{"formula": "Ca3GeS", "sg": "#74", "case": "uniaxial strain ε = -4.5% along [010]", "xc": "r²SCAN+rVV10", "elastic strain energy [meV/atom]": 9.966, "stress along the uniaxial loading direction (positive for tension) [GPa]": -2.670}
{"formula": "MoSSe", "case": "two-dimensional structure, ε_biax = +1% in plane", "xc": "rSCAN", "CBM depth below vacuum [eV]": 4.41}